Formula & Symmetry & Case & Method & Remark & Result & expt. \\
\hline
Pt2Te & P63/mmc & +4.5% uniaxial strain along [1-100], other dimensions held & GGA-PBEsol & without LO-TO splitting & maximum zone-center phonon frequency (no LO-TO splitting) 151 cm^-1 & - \\
orthorhombic Ti₃WN₂ & Imm2, no. 44 & - & GGA-PBEsol & - & bulk modulus 211 GPa & - \\
rhombohedral Ca₂Rh₃Li & R3̄m, no. 166 & - & GGA-PBEsol & - & wavenumber of the lowest-lying optical phonon at the Brillouin zone centre (negative if imaginary) 90.30 cm^-1 & - \\
cubic RuPdZnGa & F4̄3m, no. 216 & - & WC & - & DOS within ~0.2 eV of EF 0.348 states/eV per atom; average Fermi velocity 6.206 10⁵ m/s & - \\
monoclinic MgAl₂GeN₄ & Pm, no. 6 & - & LDA & doubtful & mh* (harmonic average over directions) 1.076 mₑ & - \\
tetragonal GeS₂ & I4̄2d, no. 122 & under biaxial strain of +3% in the (001) plane, other dimensions fixed & HSE & - & computed band gap 3.81 eV & unstrained GeS2 (phase not stated): band gap = 3.4 eV \\
monoclinic Ca₂N₂F & C2/c, no. 15 & (001) in-plane biaxial strain of -2% & r²SCAN & without LO-TO splitting & maximum zone-center phonon frequency (no LO-TO splitting) 1268 cm^-1 & - \\
WTa & Fd-3m & on the lattice of WMo & r²SCAN & - & average nearest-neighbour interatomic distance 2.737 Å; mean Ta-site bond distance (CN = 8) 2.737 Å & - \\